First-principles data

## MgGeO3 (P21/m)
G0W0+BSE results
exciton binding energy (lowest direct state): 0.871 eV
E_opt (first bright exciton): 5.655 eV
n_BSE(589 nm): 1.676
measured: MgGeO3 (phase not stated): refractive index = 1.759 (at 589 nm, greatest principal value)

## MoCo2NiAl2 (I4mm)
DFT (LDA) results
calculated Eg: 0.00 eV

## In4BAs4Sb (R3m, no. 160), at 3 GPa
DFT-PBEsol results
frequency of the lowest Γ-point optical mode (negative values denote imaginary frequencies): 22.90 cm⁻¹

## FePt2Ni (P4/mmm, no. 123), -0.75% uniaxial strain along [001]
DFT-r2SCAN results
unit-cell parameter a: 3.865 angstrom
c-axis lattice parameter: 3.613 angstrom
mass per unit volume: 15.53 g/cm³
average nearest-neighbor distance ⟨dNN⟩: 2.645 angstrom
shortest Ni–neighbor distance in the first coordination shell: 2.645 angstrom
longest center-to-vertex distance in the Ni coordination polyhedron: 2.733 angstrom
measured: unstrained FePt2Ni (ferronickelplatinum, P4/mmm): a = 3.871, c = 3.635 Å, density = 15.39 g/cm³

## YTaAs (I4/mmm)
HSE12 results
average volume per atom: 20.2 Å³ per atom

## InGaAsSb (R3m)
DFT-PBEsol results
calculated Eg: 0.00 eV

## GaAlTeS (P3m1), -2.4% biaxial strain in the (0001) plane
GAM results
calculated Eg: 0.80 eV

## BaSrGeSe4 (Pm, no. 6)
GLLB-SC results
reciprocal of the direction-averaged inverse hole effective mass: 0.502 m₀

## RbAlIn2I6 (R3, no. 146)
DFT-PBEsol results
remark: without LO-TO splitting
top zone-centre optical mode: 223 cm⁻¹

## InAlPSb (R3m)
DFT-HSE06 results
calculated Eg: 0.18 eV

## Ga5N4As (I-4m2, no. 119)
DFT-r2SCAN results
E_form: -0.40 eV per atom

## Pb4CdS5 (R-3m)
DFT (LDA) results
remark: without LO-TO splitting
top zone-centre optical mode: 244 cm⁻¹